Computed values

## gas-phase dissociation InMe(OAc) → InMe + OAc
r2SCAN-D4//ωB97X-D3(BJ) results
remark: not checked against measurements
bond dissociation energy at 0 K: 2.80 eV

## aqueous-phase HOCl oxidation of the SiH₂(SiH₃)-SiH₃ cluster model of Si at its Si-Si bond, 3 further explicit waters, etchant at 1 mol/L, one-step oxidation
PBE0-D3(BJ)/SMD//B3LYP-D4 results
remark: this method missed its lab check; the change with temperature is unreliable
log10 of the Eyring rate constant per bond (s⁻¹) at 80 °C and 1 M etchant: -3.0

## the gas-phase ion-pair formation e⁻ + GaHEt2 → GaEt2⁺ + H⁻ + e⁻
ωB97M-V//ωB97X-D3(BJ) results
remark: not checked against measurements
E_th (thermochemical, 0 K): 8.39 eV

## cyclo[CCHCHCHCHCH](ads) → CHCHCHCHCCH(ads) on Mo(111)
rev-vdW-DF2 results
remark: this method missed its lab check
forward barrier E_a,fwd, referenced to the adsorbed reactant: 0.55 eV

## low-cristobalite SiO₂ (101) facet terminated by single silanols at 4.9/nm², O atom (in C8H21HfN2O2; bonded to H and C; accepting 2 H bonds from O, donating an H bond to O) of the adsorbed product of the step O-Hf(NEtMe)3* + glycol → O-Hf(NEtMe)2(OCH2CH2OH)* + HNEtMe (earlier: Hf(NEtMe)4 binds at O-H and loses NEtMe as HNEtMe), coverage 0.61 per nm²
r2SCAN on r2SCAN+rVV10 geometries results
remark: the product may have lower forms
Bader effective charge of oxygen in the ground state: -1.23 e
net Bader charge of the core-ionized oxygen atom, core-hole charge included: -0.85 e
Bader electrons gained by the adsorbate upon core-hole creation (overestimates the charge transfer): 0.14

## gas-phase dissociative ionization e⁻ + SnCl2(NMe3) → SnCl2⁺ + NMe3 + 2 e⁻
r2SCAN-D4//ωB97X-D3(BJ) results
remark: not checked against measurements
E_th (thermochemical, 0 K): 10.98 eV

## homogeneous gas-phase silylation step TaI₅ + Si₂H₆ → Ta(SiH₃)I₄ + SiH₃I
ωB97M-V//ωB97X-D3(BJ) results
remark: not checked against measurements
enthalpy change of the reaction at 298 K: 12.9 kJ mol⁻¹
molar Gibbs energy change on reaction at 100 °C and a pressure of 1 bar: 6.9 kJ mol⁻¹
molar Gibbs energy change on reaction at 200 °C and a pressure of 1 bar: 5.2 kJ mol⁻¹
molar Gibbs energy change on reaction at 300 °C and a pressure of 1 bar: 3.5 kJ mol⁻¹
molar Gibbs energy change on reaction at 400 °C and a pressure of 1 bar: 1.9 kJ mol⁻¹

## tetragonal CaNi₂Si₂ (I4/mmm, no. 139)
RPBE + Boltzmann transport results
remark: the same calculation in r2SCAN missed its lab check
electron-phonon resistivity at 373 K along [100]: 18.7 micro-ohm cm
phonon-limited electrical resistivity along c at 373 K: 16.5 micro-ohm cm
direction-averaged phonon-limited resistivity at 373 K: 17.9 micro-ohm cm